Computed values

Task: estimate the SevenNet-0 (machine-learned potential) result for monoclinic O8 Pb1 Sn3 (space group Pm).
Answer: G_VRH 43.88 GPa, Young's modulus E in the Hill approximation 114.5 GPa, maximum zone-centre vibrational frequency of the computational cell 595.8 cm⁻¹, enthalpy of mixing ΔH_mix from the Pnma end members PbO₂ and SnO₂ 12.56 meV/atom, Poisson's ratio (Voigt–Reuss–Hill average) 0.305 and longitudinal wave velocity of the polycrystalline aggregate 4.542 km s⁻¹

Task: estimate the LAK result for monoclinic Mo1 S4 Sn1 (space group Pm) (remark: doubtful: it includes the strain energy of another functional's geometry).
Answer: formation energy per atom -0.36 eV atom⁻¹

Task: estimate the MACE-MPA-0 (machine-learned potential) result for rhombohedral Al2 As5 B2 In1 (space group R3m).
Answer: formation energy per atom 0.05 eV atom⁻¹

Task: estimate the MACE-MPA-0+D3(BJ) (machine-learned potential) result for cubic ordered Mg₀.₂₅Zn₀.₇₅Se (space group P4̄3m).
Answer: bulk modulus 60 GPa

Task: estimate the BLYP+D3 result for rhombohedral Al1 B3 Ga1 N5 (space group R3m).
Answer: calculated E_gap 2.89 eV

Task: estimate the EV93 result for tetragonal Ag1 Cu1 Si1 Te4 Zn1 (space group I4̄).
Answer: calculated direct gap E_g,dir 0.455 eV

Task: estimate the DFT (PBEsol) result for tetragonal B2 Pt1 Rh1 (space group I4̄m2) (under 4.5 GPa pressure) (remark: without LO-TO splitting).
Answer: highest optical phonon frequency at Γ 835 cm⁻¹

Q: What does r2SCAN meta-GGA give for tetragonal N4 Ti4 Zr1 (space group I4/m)?
A: The V/N is 11.1 Å3/atom.